Formula & Symmetry & System & Method & Remark & Surface formation energy [J m⁻²] \\
\hline
BaSrMgAs$_{2}$(110) surface & #36 & 13.1 Å thick film & PET-MAD-S 1.6 (machine-learned potential) & - & 0.91 \\
SrCuCrAs$_{2}$(100) surface & #119 & 8.0 Å thick film & PBEsol & - & 0.90 \\
Y$_{3}$PdAg$_{2}$(110) surface & #123 & 10.0 Å thick film & vdW-DF3-opt2 & doubtful: it includes the strain energy of another functional's geometry & 1.17 \\
NbNiSi(100) surface & #129 & 7.1 Å thick film & PBEsol & - & 2.98 \\
Co2Pt2Ni5 & C2/m & (001) surface, 10.8 Å film & HISS & doubtful: it includes the strain energy of another functional's geometry & 1.50 \\
NpCuPO(100) surface & #129 & 7.4 Å thick film & PBEsol & - & 1.54 \\
LaIrGe(001) surface & #198 & 12.9 Å thick film & PBEsol & - & 1.34 \\
BaCuSn$_{2}$(001) surface & #63 & 9.2 Å thick film & r2SCAN & - & 0.70 \\
RuRhAl$_{2}$(110) surface & #225 & 10.5 Å thick film & LDA & doubtful: it includes the strain energy of another functional's geometry & 2.61 \\
YRh$_{2}$B$_{2}$C(100) surface & #139 & 9.4 Å thick film & r2SCAN & - & 2.00 \\
Au$_{3}$Ag$_{2}$(110) surface & #83 & 9.0 Å thick film & PET-OMAD-S (machine-learned potential) & - & 1.27 \\
Au$_{3}$AgZn$_{4}$(11$\bar{2}$0) surface & #166 & 11.0 Å thick film & PBEsol & - & 1.01 \\
AlB$_{2}$P$_{2}$As(100) surface & #119 & 3.4 Å thick film & PBEsol+D3(BJ) & doubtful: it includes the strain energy of another functional's geometry & 1.16 \\
Cu8Si & I4/mmm & (100) surface, 11.3 Å film & HSE06 & doubtful: it includes the strain energy of another functional's geometry & 1.46 \\
PbSnSSe(11$\bar{2}$0) surface & #160 & 4.2 Å thick film & HSE06 & doubtful: the cells may differ in a second way, such as a distortion that only some of them made, so their differences needn't come from the stated change & 0.11 \\
CaLa$_{2}$ZrO$_{6}$(10$\bar{1}$0) surface & #148 & 3.4 Å thick film & r²SCAN+D3(BJ)-ATM & doubtful: it includes the strain energy of another functional's geometry & 1.06 \\